r²SCAN predicts that the pyrite-type ZnS₂ (2 1 0) surface (terminated by half a layer of Zn, with S beneath, from the bulk band edges) has an IP of 5.53 eV.